Calculated properties

| Formula | Symmetry | System | Functional | Remark | Result |
|---|---|---|---|---|---|
| 3C-silicon carbide | - | defect pair of a H interstitial defect and a N dopant on a C site (H_i–N_C) | DFT-HSE06 | - | E_bind (> 0 is attractive) for N_C^{1+} + H_i^{1+} → (N_C-H_i)^{2+} -0.43 eV; E_bind (> 0 is attractive) for N_C^{1+} + H_i^{1-} → (N_C-H_i)^{0} 0.66 eV |
| monoclinic hafnium oxide | P2_1/c | defect pair of a Si dopant on a Hf site and a Sc dopant on a Hf site (SiHf–ScHf) | DFT-HSE06 | - | E_bind (> 0 is attractive) for Sc_Hf^{1-} + Si_Hf^{1+} → (Sc_Hf-Si_Hf)^{0} 0.63 eV; E_bind (> 0 is attractive) for Sc_Hf^{1-} + Si_Hf^{0} → (Sc_Hf-Si_Hf)^{1-} 0.26 eV; E_bind (> 0 is attractive) for Sc_Hf^{1-} + Si_Hf^{1-} → (Sc_Hf-Si_Hf)^{2-} 0.15 eV |
| sapphire (alumina) | - | defect pair of a Cl dopant on an O site and a C dopant on an Al site (ClO–CAl) | DFT-HSE06 | C_Al–Cl_O(-4) can rearrange into a lower defect; C_Al–Cl_O(-4) has rearranged away from the named sites; C_Al–Cl_O(-4) may not be converged; C_Al–Cl_O can rearrange into a lower defect; the host may rearrange around C_Al(-3); the host may rearrange around Cl_O(-1) | E_bind (> 0 is attractive) for C_Al^{3-} + Cl_O^{1-} → (C_Al-Cl_O)^{4-} 5.77 eV |
| monoclinic ZrO2 | P21/c | vacancy of O next to a vacancy of O | DFT-r2SCAN | - | E_bind (> 0 is attractive) for V_O^{1-} + V_O^{1-} → (V_O-V_O)^{2-} 0.22 eV |
| zinc-blende GaAs | F-43m | In on Ga's site next to interstitial H | DFT-HSE06 | - | E_bind (> 0 is attractive) for In_Ga^{0} + H_i^{1+} → (In_Ga-H_i)^{1+} -0.03 eV; E_bind (> 0 is attractive) for In_Ga^{0} + H_i^{1-} → (In_Ga-H_i)^{1-} 0.02 eV |
| alpha-quartz SiO2 | P3221 | P on Si's site next to interstitial F | DFT-HSE06 | P_Si–F_i(0) is lower with its parts further apart; F_i can rearrange into a lower defect | E_bind (> 0 is attractive) for Fermi level in the middle of the gap 1.12 eV; E_bind (> 0 is attractive) for neutral defects 5.47 eV |
| wurtzite gallium nitride | P6_3mc | defect pair of a H interstitial defect and a Li dopant on a Ga site (H_i–Li_Ga) | DFT-HSE06 | - | E_bind (> 0 is attractive) for Li_Ga^{0} + H_i^{1+} → (Li_Ga-H_i)^{1+} 1.49 eV; E_bind (> 0 is attractive) for Li_Ga^{1-} + H_i^{1+} → (Li_Ga-H_i)^{0} 2.01 eV; E_bind (> 0 is attractive) for Li_Ga^{2-} + H_i^{1+} → (Li_Ga-H_i)^{1-} 2.63 eV |
| ordered Hf0.5Zr0.5O2 | Pc | defect pair of a H interstitial defect and a Zr vacancy (H_i–V_Zr), alloy with ordered site occupancy | DFT-HSE06 | the host may rearrange around v_Zr–H_i(+1); v_Zr(0) can rearrange into a lower defect; the host may rearrange around v_Zr(0); v_Zr can rearrange into a lower defect | E_bind (> 0 is attractive) for V_Zr^{0} + H_i^{1+} → (V_Zr-H_i)^{1+} 1.31 eV |
| β-gallium oxide | - | defect pair of a Ga vacancy and a Ti dopant on a Ga site (VGa–TiGa) | PBE0 | v_Ga can rearrange into a lower defect | E_bind (> 0 is attractive) for Ti_Ga^{1+} + V_Ga^{0} → (Ti_Ga-V_Ga)^{1+} 0.12 eV; E_bind (> 0 is attractive) for Ti_Ga^{1+} + V_Ga^{1-} → (Ti_Ga-V_Ga)^{0} 0.85 eV; E_bind (> 0 is attractive) for Ti_Ga^{1+} + V_Ga^{3-} → (Ti_Ga-V_Ga)^{2-} 1.66 eV |
| hexagonal lanthanum oxide | P-3m1 | defect pair of a La vacancy and a Zr dopant on a La site (VLa–ZrLa) | DFT-r2SCAN | - | E_bind (> 0 is attractive) for Zr_La^{1+} + V_La^{3-} → (Zr_La-V_La)^{2-} 0.69 eV |
| diamond cubic Si | Fd-3m | B on Si's site next to N on Si's site | DFT-r2SCAN | - | E_bind (> 0 is attractive) for B_Si^{1-} + N_Si^{1+} → (B_Si-N_Si)^{0} 0.58 eV; E_bind (> 0 is attractive) for B_Si^{1-} + N_Si^{0} → (B_Si-N_Si)^{1-} 0.09 eV |
| cubic Y2O3 | Ia-3 | Al on Y's site next to F on O's site | PBE0 | - | E_bind (> 0 is attractive) for Al_Y^{1+} + F_O^{1+} → (Al_Y-F_O)^{2+} 0.30 eV; E_bind (> 0 is attractive) for Al_Y^{0} + F_O^{1+} → (Al_Y-F_O)^{1+} 0.53 eV; E_bind (> 0 is attractive) for Al_Y^{0} + F_O^{0} → (Al_Y-F_O)^{0} 0.62 eV; E_bind (> 0 is attractive) for Al_Y^{0} + F_O^{1-} → (Al_Y-F_O)^{1-} 0.65 eV |
| wurtzite aluminum nitride | P6_3mc | defect pair of a Hf dopant on an Al site and a B dopant on an Al site (HfAl–BAl) | PBE0 | - | E_bind (> 0 is attractive) for B_Al^{1+} + Hf_Al^{1+} → (B_Al-Hf_Al)^{2+} -0.18 eV; E_bind (> 0 is attractive) for B_Al^{0} + Hf_Al^{1+} → (B_Al-Hf_Al)^{1+} 0.17 eV; E_bind (> 0 is attractive) for B_Al^{0} + Hf_Al^{0} → (B_Al-Hf_Al)^{0} 0.41 eV; E_bind (> 0 is attractive) for B_Al^{0} + Hf_Al^{1-} → (B_Al-Hf_Al)^{1-} 0.81 eV |
| diamond-cubic Ge | Fd-3m | interstitial F next to interstitial H | DFT-HSE06 | - | E_bind (> 0 is attractive) for F_i^{1-} + H_i^{1+} → (F_i-H_i)^{0} 0.87 eV |
| InGaZnO4 (IGZO) | P2/m | defect pair of a H interstitial defect and a Ga-on-Zn antisite defect (H_i–Ga_Zn), alloy with ordered site occupancy | PBE0 | - | E_bind (> 0 is attractive) for Ga_Zn^{1+} + H_i^{1+} → (Ga_Zn-H_i)^{2+} -0.48 eV |
| cubic indium oxide | - | defect pair of a Ti dopant on an In site and a Sn dopant on an In site (TiIn–SnIn) | PBE0 | - | E_bind (> 0 is attractive) for Sn_In^{1+} + Ti_In^{1+} → (Sn_In-Ti_In)^{2+} -0.34 eV |
| CaF2 | Fm-3m | Na on Ca's site next to O on F's site | DFT-HSE06 | the host may rearrange around Na_Ca–O_F(0); the host may rearrange around O_F(+1) | E_bind (> 0 is attractive) for Na_Ca^{1-} + O_F^{1+} → (Na_Ca-O_F)^{0} 0.92 eV |
| B3 aluminum arsenide | - | defect pair of a H interstitial defect and a Te dopant on an As site (H_i–Te_As) | DFT-HSE06 | - | E_bind (> 0 is attractive) for Fermi level in the middle of the gap 0.79 eV; E_bind (> 0 is attractive) for Fermi level at the conduction band minimum 0.79 eV; E_bind (> 0 is attractive) for neutral defects 2.41 eV |
| tungstenite (tungsten disulfide) | P6_3/mmc | defect pair of a Ta dopant on a W site and a Cl dopant on a S site (TaW–ClS) | DFT-HSE06 | - | E_bind (> 0 is attractive) for Fermi level at the valence band maximum 0.77 eV; E_bind (> 0 is attractive) for Fermi level in the middle of the gap 0.77 eV; E_bind (> 0 is attractive) for Fermi level at the conduction band minimum 0.38 eV; E_bind (> 0 is attractive) for neutral defects 1.89 eV |
| MgO (magnesium oxide) | Fm-3m | oxygen divacancy (VO–VO) | DFT-HSE06 | - | E_bind (> 0 is attractive) for Fermi level at the valence band maximum -1.42 eV; E_bind (> 0 is attractive) for Fermi level in the middle of the gap -0.14 eV; E_bind (> 0 is attractive) for Fermi level at the conduction band minimum 0.11 eV; E_bind (> 0 is attractive) for neutral defects 0.11 eV |
| cubic diamond (carbon) | - | defect pair of a substitutional Ge dopant and a substitutional Ge dopant (GeC–GeC) | DFT-HSE06 | - | E_bind (> 0 is attractive) for Ge_C^{0} + Ge_C^{0} + h⁺ → (Ge_C-Ge_C)^{1+} -2.18 eV; E_bind (> 0 is attractive) for Ge_C^{0} + Ge_C^{0} → (Ge_C-Ge_C)^{0} -2.74 eV |
| beta-silicon nitride | P6_3/m | defect pair of a P dopant on a Si site and a C dopant on a Si site (PSi–CSi) | PBE0 | C_Si–P_Si(-5) can rearrange into a lower defect; C_Si–P_Si(-5) has rearranged away from the named sites; the host may rearrange around C_Si–P_Si(-5); C_Si–P_Si(-5) may not be converged; some electrons of C_Si–P_Si(-5) may be the host's own; some electrons of P_Si(-3) may be the host's own | E_bind (> 0 is attractive) for C_Si^{2-} + P_Si^{3-} → (C_Si-P_Si)^{5-} 0.25 eV |
| anatase titanium dioxide | I4_1/amd | defect pair of a Ti vacancy and a F dopant on an O site (VTi–FO) | DFT-HSE06 | the host may rearrange around F_O–v_Ti(+1); the host may rearrange around v_Ti(0) | E_bind (> 0 is attractive) for F_O^{1+} + V_Ti^{0} → (F_O-V_Ti)^{1+} 0.53 eV |
| rhombohedral perovskite lanthanum aluminate | - | oxygen–aluminum divacancy (VO–VAl) | DFT-HSE06 | the host may rearrange around v_Al–v_O(+3); the host may rearrange around v_Al(+1) | E_bind (> 0 is attractive) for V_Al^{1+} + V_O^{2+} → (V_Al-V_O)^{3+} 1.40 eV |